First-principles data

When the cubic MnRuIrGe (110) surface (F$\bar{4}$3m) (6.3 Å thin film) is calculated with PBEsol+DMFT, the largest long-lived d-shell local moment in the paramagnetic state is 3.904 μ_B and the largest instantaneous d-shell moment m$_{inst}$ is 4.009 μ_B.